Calculated properties

Within r2SCAN+rVV10, MgCN2 (magnesium carbodiimide) (R-3m) is found to have a static dielectric constant of 7.9.
B2O3 (diboron trioxide) (Cc) was studied in r2SCAN+rVV10, where its static dielectric constant equals 2.9. Experimentally, B2O3 (amorphous) has a static permittivity of 3.2 (trace sodium oxide impurity).